## amorphous-phase InGaZnO4, In atom (bonded to 5 O; to 6 O without the defect; 2.17 Å from the defect) at an O vacancy holding one H (charge -1; as H on metal; the missing O was bonded to 3 In and 1 Ga; nearest metals In at 1.6 Å, In at 1.8 Å, In at 2.2 Å, Zn at 3.5 Å and Ga at 3.6 Å)
HSE06 on r²SCAN geometries results
remark: such values missed their lab check, which had only other elements; a learned potential made the glass; metals trap two of the electrons, and in HSE06 such forms are almost never as stable as charge +1
¹¹⁵In quadrupolar coupling constant C_Q: -166 MHz